When GaAlO<sub>3</sub> (space group R-3) (temperature: 300) is calculated with Boltzmann equation in PET-MAD, on a structure that the potential relaxed and DFT didn't, the mean lattice thermal conductivity at 300 K by the Boltzmann equation in a learned potential is 15.19 W/(m K), the lattice thermal conductivity in its best direction at 300 K by the Boltzmann equation in a learned potential is 16.76 W/(m K), the lattice thermal conductivity in its worst direction at 300 K by the Boltzmann equation in a learned potential is 14.41 W/(m K), the ratio of the best direction's lattice thermal conductivity to the worst's at 300 K by the Boltzmann equation in a learned potential is 1.16, the mean lattice thermal conductivity with one isotope of each element at 300 K by the Boltzmann equation in a learned potential is 15.31 W/(m K) and the mean width of the phonons, as a share of their frequency, at 300 K by the Boltzmann equation in a learned potential is 1.34 %.